Calculated properties

At the r2SCAN level, CuSiPS [R3m] shows an atomic volume of 17.7 A^3/atom.
According to HISS+SOC, Ga1 S2 Sb3 Se2 Te2 [Cm, No. 8] (remark: doubtful: it includes the strain energy of another functional's geometry) has a mixing energy relative to Sb$_{3}$GaSe$_{4}$Te$_{2}$ and Sb$_{3}$GaS$_{4}$Te$_{2}$ in the Cm structure of -7.561 meV atom⁻¹.
At the r2SCAN level, Ca1 Pb2 Sn1 Te4 [P2/m, No. 10] (-1.2% uniaxial strain parallel to [001]) shows a strain energy of 0.735 meV atom⁻¹ and a uniaxial stress σ (positive in tension) of -0.575 GPa.
At the r2SCAN level, Ga2 Sb1 [P6$_{3}$/mmc, No. 194] (remark: doubtful) shows a mean density of states in a window of roughly ±0.2 eV centred on E$_{F}$ of 0.367 states/eV per atom.
At the HSE06 level, Au3Cu5 [Cmmm] shows a mean density of states in a window of roughly ±0.4 eV centred on E$_{F}$ of 0.228 states/eV per atom.
At the HSE06 level, C2 Si1 W1 [Pmc2$_{1}$, No. 26] (cell parameters taken from TiSiC$_{2}$) shows a mean density of states in a window of roughly ±0.2 eV centred on E$_{F}$ of 0.247 states/eV per atom.
According to optB86b-vdW, Ca2Pt3Ag [R-3m] has an atomic volume of 19.2 A^3/atom.
According to HSE06, Cd1 Mg1 S1 Te1 [Pm, No. 6] ([001]–[010] shear strain: +3.6%) has a calculated lowest direct bandgap of 1.886 eV, a strain energy of 1.457 meV atom⁻¹ and a shear stress component of 0.438 GPa.